compound	space group	method	density of states within about 0.2 eV of the Fermi level [states/eV per atom]	shear modulus (Hill average) [GPa]	Young's modulus (Hill average) [GPa]
SnCSi	C2/m	LDA	0.103	74.67	184.2